Simulation summary

crystal & space group & system & method & remark & result \\
\hline
Ta8Al & I4/mmm & - & HSE06 & - & D(E) averaged from about 0.2 eV below to about 0.2 eV above E$_F$ 0.725 states/eV per atom \\
C$_3$Si$_2$ & I4$_1$/amd & - & HISS & - & D(E) averaged from about 0.2 eV below to about 0.2 eV above E$_F$ 0.106 states/eV per atom \\
Ti$_2$PdNiZn$_2$In$_2$ & P$\bar{4}$m2 & - & HSE06 & - & D(E) averaged from about 0.2 eV below to about 0.2 eV above E$_F$ 0.351 states/eV per atom \\
ZnSe (zinc selenide) & Fm$\bar{3}$m & (001) biaxial strain, ε = +1% & HSE06 & - & D(E) averaged from about 0.2 eV below to about 0.2 eV above E$_F$ 0.158 states/eV per atom; mean Fermi speed 3.890 10⁵ m/s; E(ε) − E(0) 1.572 meV atom⁻¹; ⟨σ$_∥$⟩ (tension positive) 1.293 GPa \\
HfNbSi2CGe3 & Cm & - & r2SCAN+SOC & - & D(E) averaged from about 0.2 eV below to about 0.2 eV above E$_F$ 0.319 states/eV per atom \\
Mg$_2$HfZn$_3$ & P4/mmm & - & HSE06 & - & D(E) averaged from about 0.2 eV below to about 0.2 eV above E$_F$ 0.288 states/eV per atom; G$_{VRH}$ 39.14 GPa; Young's modulus (Voigt–Reuss–Hill average) 97.95 GPa; elastic stiffness coefficient c$_{11}$ 98.01 GPa; elastic stiffness coefficient c$_{12}$ 59.59 GPa; elastic stiffness coefficient c$_{13}$ 50.25 GPa \\
SrInSn & P6$_3$mc & - & TASK & - & D(E) averaged from about 0.2 eV below to about 0.2 eV above E$_F$ 0.455 states/eV per atom \\
TaFeIr$_2$ & I$\bar{4}$m2 & - & HSE06 & not the ground state & D(E) averaged from about 0.2 eV below to about 0.2 eV above E$_F$ 0.265 states/eV per atom; spin polarization near E$_F$ -12.80 %; largest on-site spin moment 3.423 μ_B \\